Fe4MnZnO8 (F-43m) by r2SCAN+U => largest longitudinal piezoelectric strain coefficient 0.9 pC/N, largest longitudinal piezoelectric stress coefficient 0.15 C/m², largest transverse coefficient e31,f of a clamped film 0.14 C/m², hydrostatic piezoelectric coefficient 0.0 pC/N, largest piezoelectric shear coefficient 1.5 pC/N
CaLaFeMoO6 (Pc) by r2SCAN+U => largest longitudinal piezoelectric strain coefficient 2.8 pC/N, largest longitudinal piezoelectric stress coefficient 0.30 C/m², largest transverse coefficient e31,f of a clamped film 0.51 C/m², hydrostatic piezoelectric coefficient 0.4 pC/N, largest piezoelectric shear coefficient 4.4 pC/N
Zn3MnS4 (P3m1) by r2SCAN+rVV10 => largest longitudinal piezoelectric strain coefficient 2.7 pC/N, largest longitudinal piezoelectric stress coefficient 0.21 C/m², largest transverse coefficient e31,f of a clamped film 0.24 C/m², hydrostatic piezoelectric coefficient 0.6 pC/N, least principal strain coefficient in a field along the polar axis -1.7 pC/N, largest piezoelectric shear coefficient 5.9 pC/N
wurtzite-stannite MnCu2SiS4 by r2SCAN => largest longitudinal piezoelectric strain coefficient 3.4 pC/N, largest longitudinal piezoelectric stress coefficient 0.31 C/m², largest transverse coefficient e31,f of a clamped film 0.29 C/m², hydrostatic piezoelectric coefficient 0.3 pC/N, least principal strain coefficient in a field along the polar axis -2.11 pC/N, largest piezoelectric shear coefficient 4.7 pC/N
orthorhombic GaFeO3 by r2SCAN+U => largest longitudinal piezoelectric strain coefficient 4.0 pC/N, largest longitudinal piezoelectric stress coefficient 0.63 C/m², largest transverse coefficient e31,f of a clamped film 0.72 C/m², hydrostatic piezoelectric coefficient 0.6 pC/N, least principal strain coefficient in a field along the polar axis -3.3 pC/N, largest piezoelectric shear coefficient 6.2 pC/N
VCa3O6 (Cmc2_1) by r2SCAN => largest longitudinal piezoelectric strain coefficient 3.0 pC/N, largest longitudinal piezoelectric stress coefficient 0.35 C/m², largest transverse coefficient e31,f of a clamped film 0.35 C/m², hydrostatic piezoelectric coefficient 3.9 pC/N, least principal strain coefficient in a field along the polar axis -0.2 pC/N, largest piezoelectric shear coefficient 4.0 pC/N
Sr2CoGe2O7 (P-421m) by r2SCAN+U => largest longitudinal piezoelectric strain coefficient 1.46 pC/N, largest longitudinal piezoelectric stress coefficient 0.08 C/m², largest transverse coefficient e31,f of a clamped film 0.15 C/m², hydrostatic piezoelectric coefficient 0.0 pC/N, largest piezoelectric shear coefficient 4.2 pC/N